Calculated properties

| Formula | System | Functional | Remark | ⁷¹Ga QCC (C_Q) [MHz] | Asymmetry parameter of the nuclear quadrupole interaction |
|---|---|---|---|---|---|
| amorphous InGaZnO4 of low density (5.53 g/cm³) | Ga atom (bonded to 4 O; 3.53 Å from the defect) at an O vacancy holding one H (charge +1; as H on metal; the missing O was bonded to 1 In and 2 Ga; nearest metals Ga at 1.7 Å, In at 2.2 Å, Ga at 2.5 Å, Zn at 3.0 Å and Ga at 3.5 Å) | r²SCAN | such values missed their lab check; a learned potential made the glass | 12.3 | 0.71 |